We ran HSE on the (010) surface of Ba3Au4Cu2 in C2/m (9.2 Å film) and found that its calculated band gap is 0.00 eV.